Computed values

Calculations on S₂Zr (#166) with rVV10 yield a theoretical band gap Eg of 0.8 eV. Experiment gives S2Zr (1T, P-3m1) a band gap of 1.68 eV.

Calculations on B19 TiAu (Pmma) (+1.5% biaxial strain in the (001) plane, other dimensions held) with r²SCAN+rVV10 (remark: doubtful: the average over energy may be far from the value at the Fermi level itself, and can even change the other way) yield a N(E) within ~0.2 eV of EF of 0.752 states/eV per atom.

With BEEF-vdW, we obtain for Mg₄S₂SeTe₂Zn (#8) a formation energy per atom of -1.1 eV/atom.

Calculations on AgCaClSe (#166) with HSE06+D3 yield a minimum optical phonon frequency ω_min at the Γ point (imaginary modes negative) of 46.30 1/cm.

With PBEsol, we obtain for Hf₂N₃W₂ (#44) a N(E) within ~0.2 eV of EF of 0.475 states/eV per atom, a Hill-averaged shear modulus GH of 136.6 GPa, a Hill Young's modulus EH of 356.4 GPa, a Poisson's ratio (Voigt–Reuss–Hill average) of 0.305, a longitudinal sound speed in the polycrystalline material of 5.609 km/s and an aggregate shear-wave velocity VS of 2.971 km/s.

Calculations on ZnCdAt4 (P2/m) with r²SCAN+D3(BJ) yield a maximum zone-centre phonon frequency ω_max of the modelled cell of 134.7 1/cm and an energy of mixing ΔE_mix (reference states: CdAt₂ and ZnAt₂, both in space group P3̄m1) of 7.680 meV atom⁻¹.

Calculations on InLuN₄Sc₂ (#123) with PBEsol yield an elastic tensor component C33 of 366.4 GPa, an elastic tensor component C44 of 142.8 GPa, a Poisson's ratio (Voigt–Reuss–Hill average) of 0.215, a longitudinal sound speed in the polycrystalline material of 7.101 km/s, an aggregate shear-wave velocity VS of 4.280 km/s and a Debye temperature derived from elastic moduli of 614.1 K.

With PBEsol, we obtain for Ga₂O₅SrZn (#5) a total (electronic + ionic) dielectric constant of 17.

Calculations on C₄N₆ (#64) (external pressure of 6 GPa) with r²SCAN+D3(BJ) yield a longest C bond length in the first coordination shell of 1.414 Å and a ΔV/V of -21.12 %.

With PBEsol, we obtain for Ga3AlN2As2 (Cm) (remark: without LO-TO splitting) a highest Γ-point phonon frequency of 549 1/cm.

With HSE06, we obtain for TaPt2 (Immm) (at 12 GPa) a minimum optical phonon frequency ω_min at the Γ point (imaginary modes negative) of 120.3 1/cm.

Calculations on MgPb₃Se₂Te₂ (#160) (at the lattice parameters of Pb₃CdSe₂Te₂) with PET-MAD-S 1.6 (machine-learned potential) yield a minimum optical phonon frequency ω_min at the Γ point (imaginary modes negative) of 32.93 1/cm.

Calculations on AuMn₂Zn (#119) with PBEsol (remark: not the ground state; without LO-TO splitting) yield a highest Γ-point phonon frequency of 254 1/cm.

With HSE06, we obtain for Ga3NAs2 (P3m1) (+1.2% biaxial strain in the (10-10) plane) a theoretical band gap Eg of 0.0 eV.

Calculations on PtTa (#129) with PET-OMat-S (machine-learned potential) (remark: without LO-TO splitting) yield a highest Γ-point phonon frequency of 186 1/cm.

With MACE-MPA-0 (machine-learned potential), we obtain for GeInTi₆ (#187) a V/N of 17 Å^3/atom.

With BEEF-vdW, we obtain for AuIn₂Pd (#225) a N(E) within ~0.2 eV of EF of 0.290 states/eV per atom, an average Fermi velocity of 9.694 10⁵ m/s, a Hill-averaged shear modulus GH of 8.94 GPa, a Hill Young's modulus EH of 25.82 GPa, an elastic tensor component C11 of 82.24 GPa and an elastic tensor component C12 of 74.42 GPa.

Calculations on Hg₂Mg₂Se₃Te (#115) with r²SCAN yield a mass per unit volume of 5.782 g/cc, an avg. NN distance rNN of 2.643 Å, a unit-cell parameter a of 4.390 Å, a c of 12.14 Å and an average nearest-neighbor distance at the 4-coordinate Mg site of 2.592 Å.

With PBEsol, we obtain for Al₃BInN₅ (#160) a formation energy per atom of -0.8 eV/atom.

Calculations on Ag₃Si (#65) with r²SCAN yield a mass per unit volume of 8.717 g/cc, an avg. NN distance rNN of 2.812 Å, a unit-cell parameter a of 5.623 Å, a b-axis lattice constant of 8.333 Å and an average nearest-neighbor distance at the 12-coordinate Ag site of 2.873 Å.

Calculations on chalcopyrite GeMgP₂ (+2.4% uniaxial deformation along [001]) with r²SCAN yield a V/N of 22 Å^3/atom.

With PET-OMat-S (machine-learned potential), we obtain for AgSe₂Y (#10) a V/N of 27 Å^3/atom.

Calculations on As₅GeTa₃ (#5) with PBEsol yield an average bond length from Ge to its 10 closest atoms of 2.786 Å and an average bond length from As to its 10 closest atoms of 2.798 Å.

Calculations on BaCaFSb (#129) (at the lattice parameters of BaCaAsF) with HSE06 yield a minimum optical phonon frequency ω_min at the Γ point (imaginary modes negative) of 62.51 1/cm.